Simulation summary

Task: estimate the MACE-MPA-0 (machine-learned potential) result for the neutral point defect V_{Y} in rhombohedral Y2Fe17 (No. 166) (Y-rich environment, 38 atoms per supercell).
Answer: formation enthalpy 4.8 eV

Q: What does GGA-PBEsol give for the neutral point defect V_{Zr} (next to 11 Zr) in YZr11 (No. 191) (Zr-rich environment, 36 atoms per supercell)?
A: The formation enthalpy is 1.1 eV.

Q: What does MACE-MPA-0 (machine-learned potential) give for the neutral point defect V_{Ge} in BaAuAl2Ge (No. 107) (supercell size: 25 atoms, reference: pure elements)?
A: The formation enthalpy is 1.9 eV.

Q: What does HSE give for the neutral point defect Nb_{Zr} in ZrNbMo (No. 74) (supercell size: 36 atoms, reference: pure elements) (remark: doubtful: it includes the strain energy of another functional's geometry)?
A: The formation enthalpy is 0.2 eV.

Q: What does PET-OMAD-S (machine-learned potential) give for the neutral point defect Ta_{Ir} in TaIrZn2 (No. 119) (supercell size: 32 atoms, reference: pure elements)?
A: The formation enthalpy is 2.3 eV.

Q: What does HSE06+D3(BJ) give for a neutral I-on-Bi antisite in YBiO2I2 (P4mm) (24-atom cell, from the pure elements) (remark: doubtful: it includes the strain energy of another functional's geometry)?
A: The formation enthalpy is 3.7 eV.

Q: What does HSE give for a neutral Te vacancy (site 4 of 5) in La4BiTe7 (P-4m2) (24-atom cell, from the pure elements) (remark: doubtful: it includes the strain energy of another functional's geometry)?
A: The formation enthalpy is 3.6 eV.

Q: What does MACE-MPA-0 (machine-learned potential) give for the neutral point defect S_{Te} in MgZn5S5Te (No. 156) (supercell size: 48 atoms, reference: pure elements)?
A: The formation enthalpy is -1.0 eV.